TiN: the TiN(001) surface with 1 Cl and 2 O added, and 1 N removed, structure 4d5c17 by PBEsol → E − E_initial -5.97 eV
Si: the Si(001) surface with 1 Br, 1 P and 1 Si added, structure 5d1860 by PBEsol → E − E_initial -0.97 eV
Ge: the Ge(001) surface with 1 Cl, 1 Ge, 1 S and 2 H added, structure 7456bf by r²SCAN → E − E_initial -0.26 eV
HfO2: monoclinic HfO2 with 3 C and 1 Ti added, and 1 Hf and 1 O removed, in charge state +2, structure 4b6c3e by r²SCAN → E − E_initial -2.69 eV
SiO2: α-quartz with 1 N and 2 H added, and 1 O removed, structure 297c20 by PBEsol → E − E_initial -0.83 eV
SiC: 4H-SiC with 3 C added, in charge state +1, structure 598f6d by r²SCAN → E − E_initial -1.71 eV
C: diamond with 1 S, 2 Si and 1 H added, and 3 C removed, in charge state −1, structure 8f3d5d by PBEsol → E − E_initial 0.09 eV
Al2O3: the α-Al2O3(0001) surface with 2 F, 2 O and 2 H added, structure c6c3c1 by r²SCAN → E − E_initial -1.00 eV